Calculated properties

According to LAK on r²SCAN geometries, an O atom (bonded to 1 In and 2 Ga at 1.93 to 2.08 Å) in amorphous InGaZnO4 (cooled at 270 K/ps) (defect-free, quenched sample 3) (remark: such values missed their lab check; a learned potential made the glass; the sign means little, as η is near 1) has a ¹⁷O quadrupole coupling constant (C_Q) of -3.82 MHz.